DFT results

With HSE, we obtain for a substitutional Fe atom (FeGe) in diamond-cubic germanium (with the pure elements as reservoirs) (remark: an unsure finite-size correction; a hybrid suits this metal reservoir poorly; not checked against measurements) a defect formation energy with EF halfway between the VBM and CBM of 1.74 eV, a thermodynamically stable charge state at EF = E_VBM + Eg/2 of -1 e, a formation energy E_f of the defect with charge 0 for a Fermi level at the top of the valence band of 1.89 eV, a formation energy E_f of the defect with charge -1 for a Fermi level at the top of the valence band of 2.12 eV and a formation energy E_f of the defect with charge -2 for a Fermi level at the top of the valence band of 2.78 eV.

With r2SCAN with HSE06 band edges, we obtain for Cu on Ga's site in zinc-blende GaAs in F-43m (with the pure elements as reservoirs) (remark: not checked against measurements) a defect formation energy with EF halfway between the VBM and CBM of 1.66 eV and a thermodynamically stable charge state at EF = E_VBM + Eg/2 of -2 e.

Calculations on substitutional Hf on the In site (HfIn) in c-indium sesquioxide (on the 24d site with 6 O neighbours at a mean 2.19 Å, with the pure elements as reservoirs) with r2SCAN with HSE06 band edges (remark: not checked against measurements) yield a defect formation energy with EF halfway between the VBM and CBM of -6.78 eV and a thermodynamically stable charge state at EF = E_VBM + Eg/2 of 1 e.

With HSE, we obtain for substitutional S on the Si site (SSi) in B20 ruthenium monosilicide (with the pure elements as reservoirs) (remark: an unsure finite-size correction; not checked against measurements) a defect formation energy with EF halfway between the VBM and CBM of 2.41 eV, a thermodynamically stable charge state at EF = E_VBM + Eg/2 of 2 e, a formation energy E_f of the defect with charge +2 for a Fermi level at the top of the valence band of 1.66 eV and a formation energy E_f of the defect with charge +1 for a Fermi level at the top of the valence band of 2.05 eV.

With rev-vdW-DF2 with HSE06 band edges, we obtain for interstitial N in ceria (CeO2) in Fm-3m (with the pure elements as reservoirs) (remark: a lower state may be missing; not checked against measurements) a defect formation energy with EF halfway between the VBM and CBM of 3.59 eV and a thermodynamically stable charge state at EF = E_VBM + Eg/2 of 1 e.

With r2SCAN with HSE06 band edges, we obtain for substitutional Na on the Al site (NaAl) in magnesium aluminum oxide spinel (with the pure elements as reservoirs) (remark: not converged with the cell's size; not checked against measurements) a defect formation energy with EF halfway between the VBM and CBM of 5.72 eV and a thermodynamically stable charge state at EF = E_VBM + Eg/2 of -2 e.

Calculations on substitutional Sn on the Ga site (SnGa) in CuAu-ordered Ga0.5Al0.5As (an ordered alloy, with the pure elements as reservoirs) with r2SCAN with HSE06 band edges (remark: not checked against measurements) yield a defect formation energy with EF halfway between the VBM and CBM of 1.03 eV and a thermodynamically stable charge state at EF = E_VBM + Eg/2 of 1 e.

With r2SCAN with HSE06 band edges, we obtain for substitutional S on the O site (SO) in dysprosium(III) oxide (Dy2O3) in No. 206 (with the pure elements as reservoirs) (remark: the guest's 4f shell is frozen; not checked against measurements) a defect formation energy with EF halfway between the VBM and CBM of 4.01 eV and a thermodynamically stable charge state at EF = E_VBM + Eg/2 of 0.00 e.

Calculations on substitutional O on the N site (ON) in β-trisilicon tetranitride (on the 2c site with 3 Si neighbours at a mean 1.73 Å, with the pure elements as reservoirs) with HSE (remark: not checked against measurements) yield a defect formation energy with EF halfway between the VBM and CBM of -0.91 eV, a thermodynamically stable charge state at EF = E_VBM + Eg/2 of 1 e, a formation energy E_f of the defect with charge +1 for a Fermi level at the top of the valence band of -3.79 eV and a formation energy E_f of the defect with charge -1 for a Fermi level at the top of the valence band of 4.09 eV.

Calculations on a Si interstitial (Si_i) in tetragonal lead titanium oxide (with the pure elements as reservoirs) with rev-vdW-DF2 with HSE06 band edges (remark: a lower state may be missing; an unsure finite-size correction; not checked against measurements) yield a defect formation energy with EF halfway between the VBM and CBM of -0.66 eV and a thermodynamically stable charge state at EF = E_VBM + Eg/2 of 4 e.

Calculations on substitutional H on the N site (HN) in ordered Sc0.125Al0.875N in No. 8 (an ordered alloy, on the 4b site with 3 Al + 1 Sc neighbours at a mean 1.91 Å, with the pure elements as reservoirs) with r2SCAN with HSE06 band edges (remark: not checked against measurements) yield a defect formation energy with EF halfway between the VBM and CBM of 4.12 eV and a thermodynamically stable charge state at EF = E_VBM + Eg/2 of 2 e.

Calculations on As on Nb's site in B-Nb2O5 in C2/c (with the pure elements as reservoirs) with r2SCAN with HSE06 band edges (remark: not checked against measurements) yield a defect formation energy with EF halfway between the VBM and CBM of 6.62 eV and a thermodynamically stable charge state at EF = E_VBM + Eg/2 of 0.00 e.

Calculations on substitutional Br on the S site (BrS) in 2H-tungsten disulphide in No. 194 (with the pure elements as reservoirs) with rev-vdW-DF2 with HSE06 band edges (remark: not checked against measurements) yield a defect formation energy with EF halfway between the VBM and CBM of 1.92 eV and a thermodynamically stable charge state at EF = E_VBM + Eg/2 of 1 e.

Calculations on a Ni interstitial (Ni_i) in 4H-carborundum in No. 186 (with the pure elements as reservoirs) with r2SCAN with HSE06 band edges (remark: a lower state may be missing; not checked against measurements) yield a defect formation energy with EF halfway between the VBM and CBM of 3.81 eV and a thermodynamically stable charge state at EF = E_VBM + Eg/2 of 0.00 e.

Calculations on substitutional Ge on the Mg site (GeMg) in B1 magnesia (with the pure elements as reservoirs) with r2SCAN with HSE06 band edges (remark: not checked against measurements) yield a defect formation energy with EF halfway between the VBM and CBM of 4.43 eV and a thermodynamically stable charge state at EF = E_VBM + Eg/2 of 2 e.

Calculations on a Ta interstitial (Ta_i) in rhombohedral indium(II) selenide (with the pure elements as reservoirs) with rev-vdW-DF2 with HSE06 band edges (remark: a lower state may be missing; not checked against measurements) yield a defect formation energy with EF halfway between the VBM and CBM of 2.99 eV and a thermodynamically stable charge state at EF = E_VBM + Eg/2 of 1 e.

Calculations on Ti on Ta's site in B-Ta2O5 in C2/c (with the pure elements as reservoirs) with HSE (remark: a hybrid suits this metal reservoir poorly; not checked against measurements) yield a defect formation energy with EF halfway between the VBM and CBM of 0.80 eV, a thermodynamically stable charge state at EF = E_VBM + Eg/2 of -1 e, a formation energy E_f of the defect with charge -1 for a Fermi level at the top of the valence band of 3.18 eV and a formation energy E_f of the defect with charge -2 for a Fermi level at the top of the valence band of 7.45 eV.

Calculations on As on Nb's site in ferroelectric LiNbO3 in R3c (with the pure elements as reservoirs) with r2SCAN with HSE06 band edges (remark: not checked against measurements) yield a defect formation energy with EF halfway between the VBM and CBM of 6.34 eV and a thermodynamically stable charge state at EF = E_VBM + Eg/2 of 0.00 e.

With HSE, we obtain for substitutional Y on the Li site (YLi) in ferroelectric lithium metatantalate in No. 161 (with the pure elements as reservoirs) (remark: a hybrid suits this metal reservoir poorly; not checked against measurements) a defect formation energy with EF halfway between the VBM and CBM of -4.25 eV, a thermodynamically stable charge state at EF = E_VBM + Eg/2 of 2 e and a formation energy E_f of the defect with charge +2 for a Fermi level at the top of the valence band of -9.74 eV.

With rev-vdW-DF2 with HSE06 band edges, we obtain for Re on In's site in ZnInGaO4 in R3m (with the pure elements as reservoirs) (remark: not checked against measurements) a defect formation energy with EF halfway between the VBM and CBM of 0.49 eV and a thermodynamically stable charge state at EF = E_VBM + Eg/2 of 2 e.

With HSE, we obtain for substitutional P on the S site (PS) in greenockite (cadmium(II) sulfide) (with the pure elements as reservoirs) (remark: not checked against measurements) a defect formation energy with EF halfway between the VBM and CBM of 2.49 eV, a thermodynamically stable charge state at EF = E_VBM + Eg/2 of -1 e, a formation energy E_f of the defect with charge +3 for a Fermi level at the top of the valence band of 1.24 eV, a formation energy E_f of the defect with charge +1 for a Fermi level at the top of the valence band of 2.17 eV, a formation energy E_f of the defect with charge 0 for a Fermi level at the top of the valence band of 2.79 eV and a formation energy E_f of the defect with charge -1 for a Fermi level at the top of the valence band of 3.60 eV.

With rev-vdW-DF2 with HSE06 band edges, we obtain for substitutional Ta on the Al site (TaAl) in alpha-aluminum trifluoride in No. 167 (with the pure elements as reservoirs) (remark: not checked against measurements) a defect formation energy with EF halfway between the VBM and CBM of 3.71 eV and a thermodynamically stable charge state at EF = E_VBM + Eg/2 of 1 e.

Calculations on Ta on Y's site in rhombohedral YOF in R-3m (with the pure elements as reservoirs) with HSE (remark: a hybrid suits this metal reservoir poorly; not checked against measurements) yield a defect formation energy with EF halfway between the VBM and CBM of 2.90 eV, a thermodynamically stable charge state at EF = E_VBM + Eg/2 of 2 e, a formation energy E_f of the defect with charge +2 for a Fermi level at the top of the valence band of -3.73 eV, a formation energy E_f of the defect with charge +1 for a Fermi level at the top of the valence band of 0.88 eV, a formation energy E_f of the defect with charge 0 for a Fermi level at the top of the valence band of 5.98 eV and a formation energy E_f of the defect with charge -2 for a Fermi level at the top of the valence band of 18.06 eV.

With r2SCAN with HSE06 band edges, we obtain for substitutional C on the As site (CAs) in zinc-blende boron monoarsenide (with the pure elements as reservoirs) (remark: not checked against measurements) a defect formation energy with EF halfway between the VBM and CBM of 1.57 eV and a thermodynamically stable charge state at EF = E_VBM + Eg/2 of -1 e.